* HfTiN2O [I4mm]: SCAN computed VBM–CBM gap 1.35 eV
* CaAlAs [I4/mmm]: r2SCAN D(E) averaged from about 0.2 eV below to about 0.2 eV above EF 0.465 states/eV per atom
* Au2InGaSe4 [I-42m]: PBEsol (remark: without LO-TO splitting) highest-frequency Γ mode without LO–TO splitting 231 cm-1
* In2GaN3 [P-3m1], on the lattice of Sc2GaN3: LDA (remark: doubtful) harmonic mean of the directional hole effective masses 0.571 m_0
* Sn2Cd3Se2Te3 [R3m], on the lattice of Sn2Ge3Se2Te3: r2SCAN nearest-neighbor distance averaged over all atoms 2.983 Å, average distance from the Cd site to the atoms in its nearest-neighbour shell 2.990 Å
* MoZr₅ [C2/m, monoclinic], +2.4% biaxial strain in the (001) plane, other dimensions held: PBEsol lowest zone-center optical phonon frequency (negative if imaginary) -27.02 cm-1
* L10 FeNi [P4/mmm, tetragonal], +3.6% shear strain between [001] and [100]: r²SCAN+SOC D(E) averaged from about 0.2 eV below to about 0.2 eV above EF 0.636 states/eV per atom, maximum spin magnetic moment on a single atom 2.922 μB, largest single-atom μ_orb (magnitude) 0.043 μB; vs experimental value: unstrained Fe0.5Ni0.5 (alloy, Fm-3m): ordered moment 2.6 μB (for Fe, neutron diffraction and magnetometry)
* AuAgPt₂ [P2/m, monoclinic], +2% biaxial strain in the (001) plane, other dimensions held: SOGGA D(E) averaged from about 0.2 eV below to about 0.2 eV above EF 0.554 states/eV per atom, mean Fermi speed 5.578 10⁵ m/s, strain energy 19.18 meV atom⁻¹, average in-plane stress (tensile positive) 9.258 GPa
* Ta₄Ti [R3̄m, rhombohedral]: LDA computed VBM–CBM gap 0.00 eV
* Ga₆Si₅ [R3̄c, rhombohedral]: HSE06 (remark: without LO-TO splitting) highest-frequency Γ mode without LO–TO splitting 427 cm-1
* NiSc₂Sb [Amm2, orthorhombic]: HSE06 computed VBM–CBM gap 0.00 eV
* antiperovskite InTi₃N: LAK cell volume per atom 15.2 A^3/atom
* ZrAuGa [P63mc]: PET-OMat-S (machine-learned potential) B0 118 GPa
* Be5Se2Te3 [I-4m2]: HSE06 computed smallest valence-to-conduction band gap at the same k-point 2.692 eV, harmonic mean of the directional hole effective masses 0.329 m_0, Voigt–Reuss–Hill shear modulus 48.12 GPa, Hill Young's modulus EH 116.7 GPa, elastic constant C11 139.3 GPa, elastic constant C12 20.74 GPa
* L12 Ni₃Cr, +1% uniaxial strain along [001]: MEAM (force field) lowest zone-center optical phonon frequency (negative if imaginary) 187.6 cm-1
* ordered PbS₀.₈Se₀.₂ [C2/m, monoclinic]: HSE06 computed VBM–CBM gap 0.71 eV